compound  space group  system  theory  remark  E_f [eV]
LiAgAl2Se4  I-4  neutral Se vacancy, 32-atom cell, from the pure elements  AM05  doubtful: it includes the strain energy of another functional's geometry  3.11
Ti3MnRh2  P4/mmm  neutral vacant Ti site (VTi) (8-fold site), 24-atom supercell, elemental reference states  r²SCAN  -  1.82
Ca2Pt3CuAs4  P-4m2  neutral Cu on the As site (CuAs) (site 1 of 3), 30-atom supercell, elemental reference states  r²SCAN+SOC  doubtful: it includes the strain energy of another functional's geometry  0.51
WMnPd14  P4/mmm  neutral W on the Pd site (WPd) (site 4 of 5), 32-atom supercell, elemental reference states  PBEsol  -  0.05
Ta4Nb4CN3  P3m1  neutral vacant N site (VN) (site 1 of 3), 48-atom supercell, elemental reference states  PBEsol  -  3.30
LiSrCrF6  P312  neutral vacant F site (VF), 27-atom supercell, elemental reference states  HSE06  doubtful: it includes the strain energy of another functional's geometry  5.02
Sn3Ge4  Cm  neutral Ge on the Sn site (GeSn) (site 1 of 6), Sn-rich limit, 42-atom supercell  HSE06  doubtful: it includes the strain energy of another functional's geometry  -0.05
HfZrIr4Zn2  P4/mmm  neutral vacant Ir site (VIr), 32-atom supercell, elemental reference states  PBEsol  -  1.50
ordered Sn0.125Ge0.875  P-4m2  neutral vacant Ge site (VGe) (site 3 of 4), Ge-rich limit, 32-atom supercell  PBEsol  doubtful  2.14
Ba2CuF6  Cmce  neutral F vacancy (3-fold site), 36-atom cell, from the pure elements  SevenNet-l3i5 (machine-learned potential)  -  3.25
Cu3AsSe4  Pmn21  neutral Cu vacancy (site 1 of 2), 32-atom cell, from the pure elements  LDA  doubtful: it includes the strain energy of another functional's geometry  0.62
La3Pd  Cmcm  neutral Pd on the La site (PdLa) (15-fold site), Pd-rich limit, 24-atom supercell  PBEsol  -  -0.06
Ni6Zn2C  Fm-3m  neutral Zn vacancy, 36-atom cell, from the pure elements  r²SCAN  -  2.47
Sr5InGa5  P-6m2  neutral Sr vacancy (14-fold site), 33-atom cell, from the pure elements  PET-OMat-S (machine-learned potential)  -  0.93
InGaAl2N4  Amm2  neutral Ga vacancy, 32-atom cell, from the pure elements  r²SCAN  -  7.00
Sc6RuCo  I4/mmm  neutral Sc vacancy (4-fold site), 32-atom cell, from the pure elements  HSE06  doubtful: it includes the strain energy of another functional's geometry  2.96